Calculations on Ge substituting for Al in PtCu2Al (space group I-4m2) (1 in 8) with DFT-PBEsol yield a substitution energy E$_{sub}$ of 1.14 eV.
With DFT-PBEsol, we obtain for Be substituting for Mg in MgCd3S4 (space group P3m1) (1 in 4) a substitution energy E$_{sub}$ of 1.30 eV.
With DFT-HSE06, we obtain for the $\mathrm{As_{O}}$ defect (site 3 of 3) in monoclinic ZrSi$_{2}$O$_{6}$ (space group C2/c, monoclinic) (1 in every 24 substituted) a substitution energy E$_{sub}$ of 7.00 eV.
With TM, we obtain for bismuth on the aluminum site in CsCl-type rhodium aluminide (1 in every 16 substituted) (remark: doubtful: it includes the strain energy of another functional's geometry) a substitution energy E$_{sub}$ of 4.49 eV.
With DFT-r2SCAN, we obtain for the $\mathrm{Si_{Al}}$ defect in hexagonal titanium tantalum aluminum carbide TiTa$_{2}$AlC$_{2}$ (space group P6$_{3}$/mmc, hexagonal) (1 in every 8 substituted) a substitution energy E$_{sub}$ of 0.30 eV.
Calculations on the $\mathrm{Ru_{Rh}}$ defect in tetragonal ordered RhGa$_{0.25}$Al$_{0.75}$ (space group P4/mmm, tetragonal) (1 in every 16 substituted) with PET-OMAD-S (machine-learned potential) yield a substitution energy E$_{sub}$ of 0.50 eV.
With DFT-PBEsol, we obtain for the $\mathrm{Cd_{Al}}$ defect in γ′-Pt$_{3}$Al (1 in every 8 substituted) a substitution energy E$_{sub}$ of 2.19 eV.
With DFT (LDA), we obtain for Zr substituting for Ca in CaCu4In (space group F-43m) (1 in 4) (remark: doubtful: it includes the strain energy of another functional's geometry) a substitution energy E$_{sub}$ of -0.31 eV.
Calculations on the $\mathrm{Ga_{Sb}}$ defect (site 3 of 3) in orthorhombic lanthanum iridium silver antimonide La$_{2}$Ir$_{3}$AgSb$_{4}$ (space group C222, orthorhombic) (1 in every 12 substituted) with r2SCAN+SOC (remark: doubtful: it includes the strain energy of another functional's geometry) yield a substitution energy E$_{sub}$ of 0.21 eV.
With r2SCAN+rVV10, we obtain for the $\mathrm{P_{O}}$ defect in rhombohedral Fe$_{2}$O$_{3}$ (iron(III) oxide) (space group R$\bar{3}$c, rhombohedral) (1 in every 24 substituted) a substitution energy E$_{sub}$ of 4.58 eV.
With DFT-r2SCAN, we obtain for the $\mathrm{Br_{I}}$ defect in trigonal zirconium vanadium iodide ZrVI$_{6}$ (space group P$\bar{3}$1m, trigonal) (1 in every 18 substituted) (remark: not the ground state; doubtful: it includes the strain energy of another functional's geometry) a substitution energy E$_{sub}$ of -0.56 eV.
Calculations on the $\mathrm{Sc_{Cu}}$ defect in delafossite YCuO$_{2}$ (space group R$\bar{3}$m, rhombohedral) (1 in every 7 substituted) with r2SCAN+rVV10 yield a substitution energy E$_{sub}$ of -1.48 eV.
Calculations on the $\mathrm{Na_{Si}}$ defect in stishovite (silica) (space group P4$_{2}$/mnm, tetragonal) (1 in every 16 substituted) with DFT-HSE06 (remark: doubtful) yield a substitution energy E$_{sub}$ of 13.42 eV.
With DFT-HSE06, we obtain for Al substituting for Ge in Pt2Ge (space group I4/mmm) (1 in 8) a substitution energy E$_{sub}$ of -1.26 eV.
With r2SCAN+rVV10, we obtain for the $\mathrm{O_{N}}$ defect in cubic MoN (molybdenum mononitride) (space group Pm$\bar{3}$m, cubic) (1 in every 12 substituted) a substitution energy E$_{sub}$ of -2.62 eV.
Calculations on Ag substituting for Hg (site 1 of 2) in CuHg2BS4 (space group I-4) (1 in 8) with r2SCAN+D3(BJ)-ATM yield a substitution energy E$_{sub}$ of 0.31 eV.
With DFT-PBEsol, we obtain for the $\mathrm{Ta_{Ni}}$ defect in CaF2-type nickel disilicide (1 in every 8 substituted) a substitution energy E$_{sub}$ of 3.01 eV.
With DFT-HSE06, we obtain for the $\mathrm{Hf_{Mo}}$ defect in trigonal Mo$_{2}$C (dimolybdenum carbide) (space group P$\bar{3}$1m, trigonal) (1 in every 18 substituted) (remark: doubtful) a substitution energy E$_{sub}$ of -1.43 eV.
Calculations on the $\mathrm{Au_{Cu}}$ defect in tetragonal intermetallic Ir$_{4}$CuAl$_{5}$ (space group P4/mmm, tetragonal) (1 in every 4 substituted) with DFT (LDA) (remark: doubtful: it includes the strain energy of another functional's geometry) yield a substitution energy E$_{sub}$ of 0.06 eV.
Calculations on Cl substituting for Se (next to 1 Ca and 5 La) in CaLa4Se5 (space group I4/m) (1 in 15) with PET-MAD-S 1.6 (machine-learned potential) yield a substitution energy E$_{sub}$ of 0.96 eV.
With DFT-PBEsol, we obtain for the $\mathrm{Si_{Ga}}$ defect (5-fold site) in tetragonal intermetallic EuCuGa$_{3}$ (space group I4mm, tetragonal) (1 in every 15 substituted) (remark: not the ground state) a substitution energy E$_{sub}$ of -0.10 eV.
With DFT-r2SCAN, we obtain for the $\mathrm{In_{Au}}$ defect (site 1 of 2) in rhombohedral intermetallic Ba$_{8}$RhAu$_{4}$ (space group R$\bar{3}$m, rhombohedral) (1 in every 8 substituted) a substitution energy E$_{sub}$ of 1.04 eV.
With DFT-r2SCAN, we obtain for Se substituting for As in In2GaP2As (space group P-3m1) (1 in 4) a substitution energy E$_{sub}$ of -1.19 eV.
Calculations on the $\mathrm{Au_{Cu}}$ defect (next to 8 Al and 4 Pt) in tetragonal intermetallic Pt$_{3}$Cu$_{2}$Al$_{3}$ (space group P4mm, tetragonal) (1 in every 8 substituted) with r2SCAN+rVV10 yield a substitution energy E$_{sub}$ of -0.30 eV.